| formula | space group | system | method | result |
|---|---|---|---|---|
| FeCoNi₃ | P3m1, no. 156 | - | PBEsol+DMFT | largest screened d-shell local moment in the paramagnetic phase 1.796 Bohr magnetons; max. instantaneous d moment 2.368 Bohr magnetons |
| MnRuNiGa | F4̄3m, no. 216 | - | PBEsol+DMFT | largest screened d-shell local moment in the paramagnetic phase 3.442 Bohr magnetons; max. instantaneous d moment 3.632 Bohr magnetons |
| FeCoNi₄ | Pmm2, no. 25 | - | PBEsol+DMFT | largest screened d-shell local moment in the paramagnetic phase 2.341 Bohr magnetons; max. instantaneous d moment 2.651 Bohr magnetons |
| Ti₂NbVO₈ | Imm2, no. 44 | - | PBEsol+DMFT | largest screened d-shell local moment in the paramagnetic phase 1.921 Bohr magnetons; max. instantaneous d moment 2.161 Bohr magnetons |
| RhIrPt2 | F222 | - | PBEsol+DMFT | largest screened d-shell local moment in the paramagnetic phase 0.153 Bohr magnetons; max. instantaneous d moment 1.294 Bohr magnetons; QP mass enhancement 1.075 |
| IrCo2Al4 | R-3m | (0001) surface, 6.5 Å film | PBEsol+DMFT | largest screened d-shell local moment in the paramagnetic phase 0.157 Bohr magnetons; max. instantaneous d moment 1.346 Bohr magnetons; QP mass enhancement 1.205 |
| Cr₂Co₂C | C2/m, no. 12 | - | PBEsol+DMFT | largest screened d-shell local moment in the paramagnetic phase 0.574 Bohr magnetons; max. instantaneous d moment 1.915 Bohr magnetons; QP mass enhancement 1.724 |
| WMoIr3Co3 | P-6m2 | neutral Co vacancy, 24-atom cell | PBEsol+DMFT | largest screened d-shell local moment in the paramagnetic phase 0.384 Bohr magnetons; max. instantaneous d moment 1.768 Bohr magnetons |